compound	symmetry	theory	result
BaOsO4Br	C2/m, monoclinic	r2SCAN+rVV10	energy above the convex hull 97 meV atom⁻¹; cohesive energy of the solid 5.05 eV atom⁻¹; calculated density 5.03 g/cm³; formation enthalpy with spin-orbit coupling -1.660 eV atom⁻¹
K3Ce2PaSe6	C2/m, monoclinic	r2SCAN+rVV10	calculated band gap of the insulating spin channel 2.76 eV